Calculated properties

We ran PBEsol on the (001) surface of CoCr2Se4 (C2/m) (5.4 Å film) and found that its slab thickness d between the centres of the outermost atoms is 4.263 Å.

We ran r2SCAN on the Sn3Pd2 (0001) surface (P6_3/mmc) (13.0 Å thick layer) (remark: doubtful: the k-mesh, or the interpolation on it, may be too coarse) and found that its slab thickness d between the centres of the outermost atoms is 11.00 Å and its minimum nearest-neighbour distance is 2.652 Å.

When the (11-20) surface of BaBePH (P3m1) (17.9 Å film) is calculated with HSE06, the slab thickness d between the centres of the outermost atoms is 17.93 Å and the minimum nearest-neighbour distance is 1.438 Å.

When the CsAsH2 (0 1 0) surface (Cm) (14.8 Å thick layer) is calculated with HSE06, the slab thickness d between the centres of the outermost atoms is 14.02 Å and the minimum nearest-neighbour distance is 1.520 Å.

When the CsHIF7 (0 1 0) surface (P-1) (15.5 Å thick layer) is calculated with r2SCAN, the slab thickness d between the centres of the outermost atoms is 14.66 Å and the minimum nearest-neighbour distance is 1.003 Å.

We ran HSE06 on the TlCO2H (0 0 1) surface (Pnna) (11.7 Å thick layer) and found that its slab thickness d between the centres of the outermost atoms is 10.68 Å and its minimum nearest-neighbour distance is 1.107 Å.

When the (101) surface of YbPb (P4/mmm) (5.5 Å film) is calculated with r2SCAN, the slab thickness d between the centres of the outermost atoms is 2.808 Å.

When the ordered Rb0.8K0.2H (11-20) surface (R-3m) (8.3 Å thick layer) is calculated with HSE06, the slab thickness d between the centres of the outermost atoms is 6.234 Å and the minimum nearest-neighbour distance is 2.680 Å.

When the YHOSe (1 0 0) surface (P2_1/m) (15.4 Å thick layer) is calculated with HSE06, the slab thickness d between the centres of the outermost atoms is 13.98 Å and the minimum nearest-neighbour distance is 0.967 Å.

We ran r2SCAN on the VMo2O6 (0 0 1) surface (P4_2/mnm) (12.5 Å thick layer) (remark: doubtful: the cell's symmetry or starting geometry may have kept it from a lower structure) and found that its slab thickness d between the centres of the outermost atoms is 11.43 Å and its minimum nearest-neighbour distance is 1.857 Å.

We ran HSE06 on the CaHSBr (11-20) surface (P6_3mc) (8.7 Å thick layer) and found that its slab thickness d between the centres of the outermost atoms is 6.978 Å and its minimum nearest-neighbour distance is 1.341 Å.

We ran r2SCAN on the Cu5YLa4 (1 1 0) surface (P4/mmm) (7.5 Å thick layer) and found that its slab thickness d between the centres of the outermost atoms is 5.207 Å and its minimum nearest-neighbour distance is 2.791 Å.